Simulation summary

Q: What does r²SCAN give for interstitial As in Si2CN4 (Aea2)?
A: The shortest As–C bond length, q = -3 is 1.99 Å.